At the r2SCAN level, Cu5Pd4Rh [P4/mmm] shows a colour CIELAB (L*) of 82, a colour CIELAB (a*) of 1, a colour CIELAB (b*) of 3 and a colour CIELAB (C*) of 3. According to r2SCAN+rVV10, Ba6S5 [C2/m] has a mean Bader basin volume (Ba) of 31.3 Å³ and a mean Bader basin volume (S) of 37.3 Å³. At the r2SCAN+rVV10 level, YInTe2 [Amm2] shows a formation energy of -1.12 eV/atom. According to r2SCAN, Ir8Co [I4/mmm] has an elastic constant (C11) of 656 GPa, an elastic constant (C12) of 158 GPa, an elastic constant (C13) of 236 GPa, an elastic constant (C33) of 579 GPa, an elastic constant (C44) of 250 GPa and an elastic constant (C66) of 167 GPa. According to r2SCAN, Fe2Y5 [C2/c] has a mean Bader charge (Y) of 1.04 e and a mean Bader charge (Fe) of -2.60 e. According to r2SCAN, Ag4Mg3La [R-3m] has a plasma frequency of 4.92 eV, a rms Fermi velocity of 5.52 ×10⁵ m/s, a resistivity times mean free path of 12.6 ×10⁻¹⁶ Ω m², a lowest plasma frequency of 4.19 eV, a highest plasma frequency of 5.25 eV and a resistivity times mean free path along best axis of 11.5 ×10⁻¹⁶ Ω m². According to r2SCAN+U+rVV10, C6H10CoN2O8 [C2/c] has an electron density of states mass of 3.1 m_e, an effective density of conduction states at 300 K of 1.4e+20 per cm³, a distance to the next conduction band of its spin of 0.01 eV, a hole mass of 14 m_e, a hole density of states mass of 11 m_e and an effective density of valence states at 300 K of 9.1e+20 per cm³. According to r2SCAN+U+rVV10, MnPbCaCl6 [P-31c] has a calculated band gap of 4.05 eV.